Q: What does DFT-PBEsol give for the (100) Ga₂Mo₂Ti surface (space group P4/mbm, tetragonal) (10.0 Å film)?
A: The workfunction is 4.41 eV.

Task: estimate the DFT-r2SCAN result for the (101) surface of PdSe (space group P42/mmc) (6.3 Å film).
Answer: conduction band minimum below the vacuum level 4.87 eV

Q: What does DFT-HSE06 give for an aluminum atom occupying a nickel lattice site in Ni₂BaAs₂O₈ (space group R-3, rhombohedral) (1 in 8) (remark: doubtful: the moment doesn't fit the electron count, so bands are partly filled on this k-mesh)?
A: The calculated widest gap in the density of states around E_F is 4.441 eV, the calculated energy separation between the highest filled and lowest empty states is 0.000 eV, the total spin magnetic moment of the cell is 13.25 Bohr magnetons and the maximum spin magnetic moment on a single atom is 1.716 Bohr magnetons.

Task: estimate the GAM result for a neutral Se-on-Te antisite (site 1 of 2) in Ge4SeTe3 (space group Pm) (32-atom cell, from the pure elements) (remark: doubtful: it includes the strain energy of another functional's geometry).
Answer: ΔE_f -0.49 eV